First-principles data

Lu3Ni2O6 (I4/mmm, #139), on the lattice of La3Ni2O6; PBEsol; calculated band gap: 0.00 eV
LaAgOSe (P4/nmm, #129), -1% uniaxial strain along [001]; HSE06; calculated band gap: 2.17 eV
V3S2Se4 (P-3m1, #164); LDA; calculated band gap: 0.00 eV
ZrTi2Ni3Si3 (P3m1, #156), +1.5% biaxial strain in the (0001) plane; HSE06; calculated band gap: 0.86 eV
AsP7S12 (P1, #1); HISS+SOC; calculated band gap: 3.43 eV
In2Ga3AlSb6 (P3m1, #156); r2SCAN (remark: doubtful: the gap is so narrow that the bands may be crossed or inverted); calculated band gap: 0.05 eV
TaRu5Si4 (P4/mmm), at 2 GPa; HSE06; calculated band gap: 0.00 eV
HP1-silicon disulfide, +0.8% uniaxial strain along [010]; N12-SX; calculated band gap: 4.37 eV
Sc6Al2CO (Fm-3m, #225); HSE06; calculated band gap: 0.00 eV
MgZnSn2O6 (Imm2, #44); B3LYP; calculated band gap: 2.81 eV
BaCuSn3 (I4mm, #107); HISS; calculated band gap: 0.00 eV
Ca3As2 (P-3m1); PBEsol; calculated band gap: 0.77 eV